Calculated properties

Compound & Space group & System & Method & Remark & top zone-centre optical mode [cm⁻¹] \\
\hline
ordered Hg$_{0.25}$Cd$_{0.75}$S & P3m1 & lattice parameters set to HgZn$_{3}$S$_{4}$ values & PBE & without LO-TO splitting & 371 \\